Formula & Symmetry & Theory & Result \\
\hline
MnCrO$_{2}$(OH)$_{2}$ & Fdd2, No. 43 & r2SCAN+U & theoretical band gap 1.3 eV \\
SrGeB$_{2}$Se$_{6}$ & P3$_{2}$, No. 145 & PBEsol & net moment 0.0 μB per atom \\
GdSn$_{2}$ & Cmcm, No. 63 & r²SCAN & energy of formation -0.6 eV per atom \\
Ba2SrPb2O7 & Cm & r²SCAN & net moment 0.0 μB per atom \\